Calculated properties

When the (Ti_{Si}–H_{i}) defect complex in 4H-SiC (4H polytype, charge 0, spin 1/2, on the quasi-cubic site of Si, about Cs symmetry, nucleus: Si with 4 C at 1.83 to 1.90 Å, 3.16 Å from the atom with the most spin, mean of 2 alike) is calculated with PBEsol on HSE06 geometries (remark: this charge is never the stable one; the isotropic part lacks core polarization), the isotropic HFCC of ²⁹Si is -13.9 MHz and the b(²⁹Si) (A∥ = a + 2b) is -0.80 MHz.